First-principles data

According to r²SCAN-L, silicon-site nickel in Hf<sub>5</sub>Si<sub>3</sub> (space group P6<sub>3</sub>/mcm) (1/12 substitution) has a density of states within about 0.4 eV of the Fermi level of 0.564 states/eV per atom. According to r²SCAN+SOC, Ag<sub>3</sub>Al<sub>6</sub>Ga<sub>2</sub> (space group R-3m) (remark: doubtful) has a density of states within about 0.4 eV of the Fermi level of 0.315 states/eV per atom. At the WC level, CrRhTi<sub>2</sub> (space group P4/mmm) shows a density of states within about 0.4 eV of the Fermi level of 0.830 states/eV per atom. According to r²SCAN, a neutral Se vacancy (site 1 of 4) in NbWMo2Se8 (space group Imm2) (24-atom cell) (remark: doubtful: the average over energy may be far from the value at the Fermi level itself, and can even change the other way) has a density of states within about 0.4 eV of the Fermi level of 0.142 states/eV per atom. According to MS0, palladium-site gold in CoPdPt<sub>2</sub> (space group P4/mmm) (1/8 substitution) has a density of states within about 0.4 eV of the Fermi level of 0.879 states/eV per atom, a spin polarisation near the Fermi level of 11.11 % and a largest spin moment on one atom of 2.185 μB. At the r²SCAN level, a neutral vacancy on the carbon sublattice (site 1 of 2) in C<sub>3</sub>Hf<sub>8</sub>N<sub>3</sub> (space group P-1) (28 atoms per supercell) shows a density of states within about 0.4 eV of the Fermi level of 0.436 states/eV per atom. At the r²SCAN level, Co<sub>3</sub>Ru<sub>7</sub> (space group P-6m2) shows a density of states within about 0.4 eV of the Fermi level of 0.918 states/eV per atom, a spin polarisation near the Fermi level of -11.63 % and a largest spin moment on one atom of 1.771 μB. According to r²SCAN, a neutral vacancy on the magnesium sublattice (site 2 of 2) in La<sub>4</sub>Mg<sub>3</sub> (space group Cmmm) (28 atoms per supercell) has a density of states within about 0.4 eV of the Fermi level of 1.336 states/eV per atom. At the r²SCAN level, LiWF6 (space group Fm-3m) shows a density of states within about 0.4 eV of the Fermi level of 0.986 states/eV per atom. According to HSE, orthorhombic La2CoO4 (space group Cmce) has a density of states within about 0.4 eV of the Fermi level of 0.001 states/eV per atom and a largest spin moment on one atom of 2.617 μB. In experiments on it, the ordered moment is 2.9 μB (for Co). At the HSE level, Au8Ge (space group I4/mmm) shows a density of states within about 0.4 eV of the Fermi level of 0.265 states/eV per atom. At the rev-vdW-DF2 level, TiMoS2Te2 (space group P-6m2) shows a density of states within about 0.4 eV of the Fermi level of 0.632 states/eV per atom, a spin polarisation near the Fermi level of 8.68 % and a largest spin moment on one atom of 0.176 μB.